Computed values

| crystal | space group | case | method | remark | result |
|---|---|---|---|---|---|
| amorphous In-Zn mixed oxide with a molar In-to-Zn ratio of 2:1 | - | In atom (bonded to 5 O; to 6 O without the defect; 3.94 Å from the defect) at interstitial H (charge -1; as a hydroxyl; nearest metals In at 2.4 Å, In at 2.6 Å, Zn at 2.7 Å, Zn at 2.7 Å and In at 2.8 Å) | r²SCAN | such values missed their lab check, which had only other elements; a learned potential made the glass; it may ionize in a larger cell; metals trap two of the electrons, and in HSE06 such forms are almost never as stable as charge +1 | quadrupole coupling C_Q of ¹¹⁵In 270 MHz; field-gradient asymmetry η 0.06 |
| alpha-quartz silica | - | (Sn<sub>Si</sub> + C<sub>Si</sub>) complex, lowest-energy structure taken separately for each charge | HSE | not checked against measurements | lowest principal value of the elastic dipole (positive if it expands the crystal) (charge 0) -8.9 eV; middle principal value of the elastic dipole (positive if it expands the crystal) (charge 0) -4.5 eV; highest principal value of the elastic dipole (positive if it expands the crystal) (charge 0) 1.2 eV |
| reaction WF<sub>5</sub>(NiPr<sub>2</sub>)(g) → WF<sub>5</sub>(g) + NiPr<sub>2</sub>(g) | - | - | ωB97M-V//ωB97X-D3(BJ) | not checked against measurements | bond dissociation energy at 0 K 2.90 eV |
| (0001) face of beta-Si<sub>3</sub>N<sub>4</sub> bearing 6.0 fluorine atoms and 6.0 NH groups per square nanometer | - | etch step (*N)SiF3 + HF(g) + NH3(g) → *NH + NH3(g) + SiF4(g) (HF breaking the last Si-N back bond, with NH3 as the proton's relay; once the site has reacted with 2 HF), 1.50 nm² surface cell | RPBE//r2SCAN+rVV10 | not checked against measurements | co-adsorption energy of both molecules before reaction (negative if bound) -0.63 eV; reaction energy (from the separated reactants to the separated products) -1.35 eV; reaction energy (from the separated reactants to the adsorbed products, before desorption) -1.20 eV; desorption energy of both gaseous products -0.15 eV |
| WOF<sub>4</sub>* → WF<sub>4</sub>* + O* on Si-terminated tetragonal WSi<sub>2</sub>(112) with 14.5 preadsorbed Si atoms/nm² | - | surface cell area 1.24 nm² | optB88-vdW//rev-vdW-DF2 | the same calculation in rev-vdW-DF2 missed its lab check on clean surfaces' barriers; an adsorbed state may be short-lived; the search may have missed a lower arrangement of the layer; only an estimate, as no saddle converged | activation barrier from the adsorbed reactant 0.46 eV |
| hexagonal titanium diboride | P6/mmm | solute Sn atoms, chemical-potential range limited by precipitation of the pure elements or by vacancies forming spontaneously, without other compounds as competing phases | RPBE on r2SCAN geometries | the same calculation in r2SCAN missed its lab check; may not be converged with the cell's size; this route is in doubt | equilibrium activation energy of diffusion by Ti vacancies, from its most stable site (Ti-rich) 10.16 eV; equilibrium activation energy of diffusion by Ti vacancies, from its most stable site (B-rich) 6.73 eV |
| rutile TiO<sub>2</sub> with 2 Ti replaced by W, plus 1 Ti vacancy, per 16 formula units | - | lowest arrangement found, stress-free, space group Fmmm, the ideal rutile cell's axes a ≤ b | PBEsol on r2SCAN+rVV10 geometries | not checked against measurements | mean Born effective charge of Ti along a 6.16 e; mean Born effective charge of Ti along b 6.16 e; mean Born effective charge of Ti along c 7.45 e; mean Born effective charge of W along a 8.50 e; mean Born effective charge of W along b 8.50 e; mean Born effective charge of W along c 6.08 e |
| one O atom on suspended monolayer hexagonal BN with a 21.8° tilt boundary composed of pentagon and heptagon rings that has B–B bonds | - | incident from below and resting where it lands, relaxed defect with inequivalent faces | r2SCAN+rVV10 | the gap may be that of the cell's other boundary | theoretical gap between the filled and empty levels at Γ (in a periodic sheet of 96 atoms) 3.45 eV |
| AlCl₃* → AlCl₂* + Cl*, Al/Sc-terminated Al₃Sc(111), 2.5 acac nm⁻² precoverage | - | 2.03 nm² cell, acac: acetylacetonate | harmonic transition-state theory on r2SCAN+rVV10//rev-vdW-DF2 | the same calculation in rev-vdW-DF2 missed its lab check on clean surfaces' barriers; the barrier may be too high, as the path starts above the reactants' lowest state; may be too fast, as any rise to the separated fragments isn't counted | log10 of the reaction probability per collision from the gas (300 °C, if the layer doesn't block it) 0.0 |
| initially bare Si(100), with buckled dimers (p(2×2)), then modified (added Br: 1.7 per nm²) | - | recoil ejection of SiBr from the surface, kick along the outward normal to the group SiBr as a whole, which has 3 Si-Si bonds to the surface and whose Si lies 2.08 Å below the highest atom, 1.18 nm² cell at 0 K | r2SCAN molecular dynamics | not checked against measurements | outward kinetic energy left to the SiBr once it has escaped (estimated after a recoil of 16.93 eV) 7.67 eV; outward kinetic energy left to the SiBr once it has escaped (estimated after a recoil of 21.08 eV) 13.00 eV |
| 4H-silicon carbide | P6<sub>3</sub>mc | Be<sub>C</sub>, 4H polytype, charge +1, spin 3/2, on the quasi-cubic site of C, about C3v symmetry, nucleus: C with 4 Si at 1.87 to 1.89 Å, 3.12 Å from the atom with the most spin, mean of 6 alike | DD-PBE0 on HSE06 geometries | this charge is never the stable one | isotropic ¹³C hyperfine coupling a 5.21 MHz; axial ¹³C hyperfine coupling b (A∥ = a + 2b) 2.41 MHz; net spin on the atom (in its Voronoi cell) 0.068 electrons |
| beta-Ga2O3 | C2/m | Pd on Ga's site, charge -1, spin 1, on the Ga site with 6 O at a mean 2.00 Å, about Cs symmetry, nucleus: Pd with 6 O at 2.12 to 2.24 Å, part of the defect and with the most spin | r2SCAN on HSE06 geometries | transition-metal guests' couplings missed their lab check; the orbital term is left out, and may be large | isotropic ¹⁰⁵Pd hyperfine coupling a 113 MHz; axial ¹⁰⁵Pd hyperfine coupling b (A∥ = a + 2b) 3.03 MHz |